Computed values

HSE12 run on rhombohedral ordered ScSe0.5Te0.5 (R-3m) finished: density of states within about 0.2 eV of the Fermi level = 0.380 states/eV per atom, mean Fermi velocity = 4.155 10⁵ m/s
DFT (r2SCAN) run on trigonal AgCuBr6 (P312) finished: mean distance to the nearest neighbour = 2.521 Å, lattice constant a = 6.248 Å, lattice constant c = 6.050 Å, mean distance from the Br site to its 2 nearest neighbours = 2.590 Å
hybrid DFT (HSE06) run on orthorhombic Ga2Al2N3P (Cmm2), (001) biaxial strain, ε = +0.5% finished: volume = 13.0 Å³/atom
MACE-MPA-0 (machine-learned potential) run on orthorhombic ordered BaSe0.25S0.5Te0.25 (Pmmm), +1.5% uniaxial deformation along [001] finished: volume = 37.5 Å³/atom
optB86b-vdW+U run on Gd3CoSn (Pm-3m) finished: net magnetic moment = 4.42 μB/atom
MACE-MPA-0 (machine-learned potential) run on orthorhombic Ge3Pb2C3 (Fmm2) finished: shear modulus (Hill average) = 31.39 GPa, Young's modulus (Hill average) = 83.59 GPa, Poisson's ratio (Hill average) = 0.332, longitudinal speed of sound in a polycrystal = 3.944 km/s, transverse speed of sound in a polycrystal = 1.979 km/s, elastic Debye temperature = 255.5 K
TASK run on monoclinic Mg6TeS5 (Cm) (remark: doubtful) finished: mean electron effective mass = 0.43 m_e
PET-OMAD-S (machine-learned potential) run on Au4SnSb (C2/m) finished: volume = 20.4 Å³/atom
SCAN0 run on SrCuBiTe3 (P21/m) finished: calculated smallest direct gap = 2.085 eV
DFT (r2SCAN) run on hexagonal AlIn2As3 (P6_322) finished: formation energy = -0.11 eV/atom
DFT (r2SCAN) run on orthorhombic PbCd4Se5 (Imm2) finished: mean electron effective mass = 0.65 m_e
PET-MAD-S 1.6 (machine-learned potential) run on Zr2P2S (I4/mmm) finished: lowest optical phonon at the zone centre (negative if imaginary) = 77.04 cm⁻¹
DFT (PBEsol) run on hexagonal Ag2B (P6_3/mmc) finished: phonon-limited resistivity at 300 K = 11.1 μΩ cm
BEEF-vdW run on cubic NaK2P (Fm-3m) finished: lowest optical phonon at the zone centre (negative if imaginary) = 74.61 cm⁻¹
DFT-LDA run on Pb2MnO3 (Immm) (remark: not the ground state) finished: net magnetic moment = 0.57 μB/atom
MACE-MPA-0 (machine-learned potential) run on Nb5Ag (Cmmm), +1.5% uniaxial strain along [100] finished: volume = 18.1 Å³/atom